{"formula": "W₄Ir₂PtAg", "sg": "Pmm2, No. 25", "xc": "DFT-PBEsol", "density of states N(E) averaged over approximately EF ± 0.2 eV [states/eV per atom]": 0.530}
{"formula": "NbPt₂SSe₅", "sg": "P3m1, No. 156", "xc": "rev-vdW-DF2", "density of states N(E) averaged over approximately EF ± 0.2 eV [states/eV per atom]": 0.397}
{"formula": "Ta₂Co", "sg": "I4/mcm, No. 140", "case": "uniaxially strained by +3% along [110]", "xc": "DFT-r2SCAN", "remark": "doubtful: the average over energy may be far from the value at the Fermi level itself, and can even change the other way", "density of states N(E) averaged over approximately EF ± 0.2 eV [states/eV per atom]": 0.830}
{"formula": "1T-niobium disulfide", "xc": "r2SCAN+D3(BJ)", "density of states N(E) averaged over approximately EF ± 0.2 eV [states/eV per atom]": 0.598, "mean Fermi speed [10⁵ m/s]": 4.534, "total-energy difference E − E_R3m [meV atom⁻¹]": 20.58}
{"formula": "ScCr2Ge2", "sg": "I4/mmm", "case": "-1% biaxial strain in the (001) plane", "xc": "DFT-HSE06", "density of states N(E) averaged over approximately EF ± 0.2 eV [states/eV per atom]": 0.249, "max. atomic spin moment ms [μB]": 3.563, "strain-induced change in total energy [meV atom⁻¹]": 1.882, "mean in-plane stress (negative in compression) [GPa]": -1.777}
{"formula": "titanium", "sg": "Fm3̄m, No. 225", "xc": "WC", "density of states N(E) averaged over approximately EF ± 0.2 eV [states/eV per atom]": 1.658, "mean Fermi speed [10⁵ m/s]": 3.550}
{"formula": "Co₂Pd₃Ni₄", "sg": "C2/m, No. 12", "xc": "DFT-PBEsol", "density of states N(E) averaged over approximately EF ± 0.2 eV [states/eV per atom]": 1.130, "near-EF spin polarization [%]": -72.64, "max. atomic spin moment ms [μB]": 1.864}
{"formula": "BaZnSb₂", "sg": "I4/mmm, No. 139", "xc": "DFT-HSE06", "density of states N(E) averaged over approximately EF ± 0.2 eV [states/eV per atom]": 0.109}
{"formula": "Ti₅Sn", "sg": "Cmmm, No. 65", "xc": "r2SCAN+SOC", "remark": "doubtful: the average over energy may be far from the value at the Fermi level itself, and can even change the other way", "density of states N(E) averaged over approximately EF ± 0.2 eV [states/eV per atom]": 1.058}
{"formula": "Ba₂InSnP", "sg": "P2₁/m, No. 11", "case": "in the Ba₂GaSnP lattice", "xc": "DFT-PBEsol", "density of states N(E) averaged over approximately EF ± 0.2 eV [states/eV per atom]": 0.209}
{"formula": "GaAl₃AsSb₃", "sg": "P3m1, No. 156", "xc": "SCAN+rVV10", "density of states N(E) averaged over approximately EF ± 0.2 eV [states/eV per atom]": 0.025}
{"formula": "LuCu5", "sg": "F-43m", "xc": "LDA+SOC", "density of states N(E) averaged over approximately EF ± 0.2 eV [states/eV per atom]": 0.491}
{"formula": "Nb₅Ni₂", "sg": "I4/mmm, No. 139", "case": "pressurized to 4 GPa", "xc": "DFT-PBEsol", "density of states N(E) averaged over approximately EF ± 0.2 eV [states/eV per atom]": 0.997}
{"formula": "NiCu5", "sg": "P2/m", "xc": "DFT-PBEsol", "density of states N(E) averaged over approximately EF ± 0.2 eV [states/eV per atom]": 0.429}
{"formula": "MoIr3Co2", "sg": "P-6m2", "xc": "DFT (LDA)", "density of states N(E) averaged over approximately EF ± 0.2 eV [states/eV per atom]": 1.060, "near-EF spin polarization [%]": -6.02, "max. atomic spin moment ms [μB]": 1.524}
{"formula": "Ag₅Al₂", "sg": "I4/mmm, No. 139", "xc": "DFT-PBEsol", "density of states N(E) averaged over approximately EF ± 0.2 eV [states/eV per atom]": 0.231}
{"formula": "MgLa₂NiIn", "sg": "P4/mmm, No. 123", "case": "shear strain of +4.5% between the [110] and [001] directions", "xc": "DFT-r2SCAN", "density of states N(E) averaged over approximately EF ± 0.2 eV [states/eV per atom]": 0.774, "strain-induced change in total energy [meV atom⁻¹]": 4.173, "shear stress [GPa]": 1.042}
{"formula": "CuAuSn8", "sg": "C222", "case": "+1.6% biaxial strain in the (010) plane, other dimensions held", "xc": "DFT-PBEsol", "remark": "doubtful", "density of states N(E) averaged over approximately EF ± 0.2 eV [states/eV per atom]": 0.469}
{"formula": "HfTaNb", "sg": "P3m1, No. 156", "xc": "WC", "density of states N(E) averaged over approximately EF ± 0.2 eV [states/eV per atom]": 1.279, "mean Fermi speed [10⁵ m/s]": 3.082}
{"formula": "BaCdZn₂", "sg": "R3m, No. 160", "xc": "vdW-DF-cx", "density of states N(E) averaged over approximately EF ± 0.2 eV [states/eV per atom]": 0.713, "mean Fermi speed [10⁵ m/s]": 4.308}
{"formula": "Sr₆IrO", "sg": "P3̄1m, No. 162", "xc": "vdW-DF2", "density of states N(E) averaged over approximately EF ± 0.2 eV [states/eV per atom]": 0.599}
{"formula": "UIr₃B₂", "sg": "P6/mmm, No. 191", "xc": "DFT (LDA)", "density of states N(E) averaged over approximately EF ± 0.2 eV [states/eV per atom]": 1.340, "near-EF spin polarization [%]": 66.92, "max. atomic spin moment ms [μB]": 1.702}
{"formula": "GeSn8C", "sg": "Cm", "xc": "DFT-r2SCAN", "density of states N(E) averaged over approximately EF ± 0.2 eV [states/eV per atom]": 0.095}
{"formula": "AgCuNiSn", "sg": "Pmmm, No. 47", "xc": "DFT-r2SCAN", "density of states N(E) averaged over approximately EF ± 0.2 eV [states/eV per atom]": 0.410, "mean Fermi speed [10⁵ m/s]": 7.279}